| Crystal | System | Theory | Remark | Result |
|---|---|---|---|---|
| H on O's site in a stack of monoclinic HfO2(010) between TiN(001) electrodes with 3.7 more O per nm² | 10.0 Å from the electrode's outer plane at interface 1, in the monoclinic HfO2, at a site bonded to 3 Hf, 9.4×10¹³ per cm² | r²SCAN | one site in one model; includes a wider rearrangement of the stack; not checked against measurements | formation energy at the electrode's Fermi level (against H2 molecules and O2 molecules) 4.73 eV |
| O vacancy in a sandwich of amorphous HfO₂ between Ti₃AlC(001) electrodes | amorphous HfO₂ region, 3.8 Å away from the last atomic plane of the electrode at interface 1, bonded to 4×Hf, 7.2×10¹³ cm⁻² | LAK | one site in one model; not checked against measurements | formation energy at the electrode's Fermi level (against O2 molecules) 6.45 eV; scavenging energy to move this site's O into the electrode (negative if favourable) (between the electrode's inner atoms) 2.38 eV; scavenging energy to move this site's O into the electrode (negative if favourable) (in a vacancy of C that the electrode already has) 0.99 eV; energy to move this site's O to the nearer interface (negative if favourable) 1.74 eV |
| O vacancy in a stack of amorphous HfO2 and amorphous SiO2 between TiN(001) electrodes with 1.7 more O per nm² | 6.5 Å from the electrode's outer plane at interface 1 (with the amorphous HfO2), in the amorphous HfO2, at a site bonded to 3 Hf, 8.6×10¹³ per cm² | LAK | one site in one model; not checked against measurements | formation energy at the electrode's Fermi level (against O2 molecules) 6.89 eV; scavenging energy to move this site's O into the electrode (negative if favourable) (between the electrode's inner atoms) 8.62 eV; scavenging energy to move this site's O into the electrode (negative if favourable) (in a vacancy of N that the electrode already has) 2.40 eV; energy to move this site's O to the nearer interface (negative if favourable) 1.88 eV |
| H on O's site in a stack of monoclinic ZrO₂(010) between TiN(001) electrodes with 5.5 more O per nm² | at interface 1, 2.0 Å away from the last atomic plane of the electrode, bonded to 1×Ti and 2×Zr, 9.2×10¹³ cm⁻² | LAK | one site in one model; the defect moves or rebonds away from this site; includes another atom's leaving its site; includes a wider rearrangement of the stack; not checked against measurements | formation energy at the electrode's Fermi level (against H2 molecules and O2 molecules) 1.91 eV |
| an O vacancy in a stack of orthorhombic Hf0.5Zr0.5O2 between TiN(111) electrodes with 5.6 more O per nm² | 3.8 Å from the electrode's outer plane at interface 2, in the orthorhombic Hf0.5Zr0.5O2, at a site bonded to 1 Hf + 2 Zr, 6.3×10¹³ per cm² | r²SCAN | one site in one model; not checked against measurements | formation energy at the electrode's Fermi level (against O2 molecules) 6.10 eV; scavenging energy to move this site's O into the electrode (negative if favourable) (between the electrode's inner atoms) 7.23 eV; scavenging energy to move this site's O into the electrode (negative if favourable) (in a vacancy of N that the electrode already has) 1.17 eV; energy to move this site's O to the nearer interface (negative if favourable) 2.27 eV |
| a Ru vacancy in a stack of amorphous Al2O3 between Ru(0001) electrodes | in the electrode's outer plane at interface 1, at a site bonded to 1 O + 9 Ru, 10.5×10¹³ per cm² | PBEsol | one site in one model; includes a wider rearrangement of the stack; not checked against measurements | formation energy at the electrode's Fermi level (against hcp Ru) 1.54 eV |
| an O vacancy in a stack of amorphous SiO2 between TiN(001) electrodes with 1.7 more O per nm² | 2.0 Å from the electrode's outer plane at interface 1, at a site bonded to 2 Si + 1 Ti, 8.6×10¹³ per cm² | HSE06 | one site in one model; not checked against measurements | formation energy at the electrode's Fermi level (against O2 molecules) 5.41 eV; scavenging energy to move this site's O into the electrode (negative if favourable) (on an inner site of the electrode's N, which is pushed towards the interface or into it) 3.84 eV; scavenging energy to move this site's O into the electrode (negative if favourable) (in a vacancy of N that the electrode already has) 1.26 eV; energy to move this site's O to the nearer interface (negative if favourable) 1.52 eV |
| oxygen vacancy in TiN(001)/a-Ta₂O₅/TiN(001) stack (+5.2 O/nm²) | amorphous Ta₂O₅ region, 10.5 Å away from the last atomic plane of the electrode at interface 1, bonded to 2×Ta, 8.6×10¹³ cm⁻² | r²SCAN | one site in one model; a lone defect's would differ; not checked against measurements | formation energy at the electrode's Fermi level (against O2 molecules) 4.19 eV; scavenging energy to move this site's O into the electrode (negative if favourable) (on an inner site of the electrode's N, which is pushed towards the interface or into it) 4.36 eV; scavenging energy to move this site's O into the electrode (negative if favourable) (in a vacancy of N that the electrode already has) -0.53 eV; energy to move this site's O to the nearer interface (negative if favourable) 2.70 eV |
| O vacancy in a sandwich of amorphous HfO₂ between TaN(001) electrodes | amorphous HfO₂ region, 3.8 Å away from the last atomic plane of the electrode at interface 1, bonded to 3×Hf, 8.0×10¹³ cm⁻² | r²SCAN | one site in one model; not checked against measurements | formation energy at the electrode's Fermi level (against O2 molecules) 6.04 eV; scavenging energy to move this site's O into the electrode (negative if favourable) (between the electrode's inner atoms) 5.02 eV; scavenging energy to move this site's O into the electrode (negative if favourable) (in a vacancy of N that the electrode already has) 4.13 eV; energy to move this site's O to the nearer interface (negative if favourable) 0.74 eV |
| interstitial O in a stack of monoclinic HfO2(010) between W(110) electrodes with 5.6 more O per nm² | 1.3 Å from the outermost atomic plane of the electrode at interface 2, 9.4×10¹³ cm⁻² | LAK | one site in one model; not checked against measurements | formation energy at the electrode's Fermi level (against O2 molecules) -3.84 eV |
| interstitial F in a stack of amorphous SiO₂ between Ru(0001) electrodes with 1.1 more O per nm² | 8.2 Å from the electrode's outer plane at interface 1, in the amorphous SiO₂, 10.5×10¹³ per cm² | HSE06 | one site in one model; includes another atom's leaving its site; a lone defect's would differ; run without spin; only one void was searched; not checked against measurements | formation energy at the electrode's Fermi level (against F2 molecules) -2.35 eV |
| N on O's site in a stack of amorphous SiO2 between Mo(110) electrodes with 1.8 more O per nm² | 4.7 Å from the electrode's outer plane at interface 1, in the amorphous SiO2, at a site bonded to 2 Si, 8.9×10¹³ per cm² | LAK | one site in one model; includes a wider rearrangement of the stack; not checked against measurements | formation energy at the electrode's Fermi level (against N2 molecules and O2 molecules) 3.83 eV |